- a-In–Ga–Zn–O with cation ratio In:Ga:Zn = 2:1:3, O atom (neighbours Ga at 1.82 Å (which has 4 O), Zn at 1.90 Å (4 O), In at 2.21 Å (6 O), In at 2.63 Å (6 O)), defect-free, melt-quenched sample 3, broadened by 1 eV, energy scale aligned to the experimental peak of ZnO: r2SCAN with half a core hole (remark: such values missed their lab check; a learned potential made the glass) oxygen K-edge photoabsorption onset (defined by σ reaching 0.25 Mb) 532.10 eV, centre of gravity of the oxygen K-edge X-ray absorption spectrum over 528–548 eV 538.83 eV, O K-edge XANES peak energy (peak 1 of 3) 535.0 eV, E_peak (O K-edge XAS, 2nd of 3 peaks) 538.1 eV, O K-edge XAS peak energy E_peak (3rd of 3) 545.6 eV
- 4H-SiC:V (P63mc, [V] = 1.3×10²¹ cm⁻³, 2.78% of C sites), q = 0 dopants repeated periodically, hexagonal site bonded to 4 Si, r2SCAN lattice constants of the undoped host, Cₛ site symmetry, spin-orbit omitted: TASK on r2SCAN geometries (remark: not checked against measurements; another form is close in energy, and other methods may prefer it) calculated mean energy of the second-lowest majority-spin V d level in the gap above the valence band edge 1.61 eV, calculated bottom of the second-lowest majority-spin V d level in the gap (above the valence band edge) 1.36 eV, calculated top of the second-lowest majority-spin V d level in the gap (above the valence band edge) 1.80 eV, occupation of the second-lowest majority-spin V d level in the band gap 100 %, share on V of the second-lowest majority-spin V d level in the gap 70 %
- InGaZnO4 glass, reaction Ga-O + H2O → Ga-OH + H-O of one molecule with one Ga-O bond, one typical bond, r(Ga–O) = 1.84 Å, CN(attacked Ga) = 4 O, CN(leaving O) = 2 Ga + 1 Zn, θ at O = 118°, 122° relative to the bond: PBE0-D3(BJ) on r2SCAN+rVV10 geometries (remark: not checked against measurements; a learned potential made the glass; other bonds change too; the search is unsure in glasses with a metal; includes a lasting rearrangement of the glass) pre-reaction complex (PRC) formation energy from the free gas molecule and the empty glass host 1.37 eV
- rutile titania, Ti-site Hg (Hg(Ti)), total magnetic moment 0 μB for q = 0 and 1 μB for q = -1, metastable configuration at q = -1: DD-r2SCAN (remark: one charge is never the lowest (negative U); depends on the cell's size) transition level ε(−/0) measured from the VBM 3.19 eV, transition level ε(−/0) measured down from the CBM 0.29 eV